crystal & space group & theory & volume [Å³/atom] \\
\hline
monoclinic Pb2Th5O12 & C2/m & PBEsol & 16.1 \\